Computed values

- bcc Ag: DFT (LDA) (remark: doubtful: it includes the strain energy of another functional's geometry) energy relative to fcc 45.02 meV atom⁻¹